Simulation summary

orthorhombic HfTi7N8O4 (space group Imm2); HSE; mass per unit volume 3.998 g/cm³; avg. NN distance r_NN 1.881 Å; a-axis length 5.342 Å; lattice parameter b 10.68 Å; c-axis length 10.04 Å; average nearest-neighbor distance at the 5-coordinate Ti site 1.961 Å
cubic Ru7Co (space group Fm-3m), +1.6% biaxial strain in the (001) plane; r²SCAN; mass per unit volume 11.87 g/cm³; avg. NN distance r_NN 2.654 Å; minimum distance from Ru to its nearest neighbors 2.654 Å; maximum distance from Ru to its first-shell neighbors 2.693 Å; strain component in the direction normal to (001) -1.363 %